DFT results

Task: estimate the r2SCAN with spin–orbit coupling result for AuGaSe2 (P4_2/m).
Answer: spin splitting of the valence band 0.00 meV, spin-splitting parameter α of the valence band 0.00 eV Å, spin-splitting energy ΔE (CB) 0.00 meV and conduction band spin splitting parameter α_c 0.00 eV Å

Q: What does r2SCAN+U+rVV10 give for KNiBr3 (P6_3/mmc)?
A: The ΔE_f is -1.17 eV atom⁻¹.

Task: estimate the DFT-HSE06 result for HoYCr2O8 (F222) (remark: 4f levels left out).
Answer: theoretical E_gap 1.97 eV

Q: What does DFT-r2SCAN give for Ba2RhZn6 (P-3m1)?
A: The EFG V_zz (Zn) is -5.34 ×10²¹ V/m², the η_Q(Zn) is 0.20, the Zn quadrupolar coupling magnitude is 15.7 MHz and the highest Zn NQR frequency is 4.69 MHz.

Task: estimate the DFT-r2SCAN result for Y2RuCu (Fm-3m).
Answer: Y 4d orbital occupancy per atom 2.1, centre of gravity of the occupied Y 4d states with respect to the Fermi energy -2.10 eV, Ru 4d orbital occupancy per atom 7.6, centre of gravity of the occupied Ru 4d states with respect to the Fermi energy -1.73 eV, Cu 3d orbital occupancy per atom 9.7 and centre of gravity of the occupied Cu 3d states with respect to the Fermi energy -3.26 eV

Task: estimate the DFT-r2SCAN result for La2Pd6Si3 (P-62m).
Answer: ħω_p (intraband, unscreened) 3.13 eV, minimum Drude plasma frequency over polarization directions 3.07 eV, lowest plasmon energy ħω_pl 13.35 eV, Q_LSP (−ε′/ε″) at 633 nm 0.03, solar absorptance α_s (opaque) 44 % and T_lum (film thickness 10 nm) 24 %

Task: estimate the DFT-r2SCAN result for elpasolite Rb2KBiF6.
Answer: average net Bader charge per Rb atom 0.93 e, average net Bader charge per K atom 0.88 e, average net Bader charge per Bi atom 2.20 e and average net Bader charge per F atom -0.82 e

Q: What does DFT-r2SCAN give for Ba2MnN3 (Cmce)?
A: The largest sphere-integrated spin magnetic moment is 1.26 Bohr magnetons and the energy difference E_non-AM − E_AM between the most stable non-altermagnetic and altermagnetic orders is -3.3 meV per magnetic atom.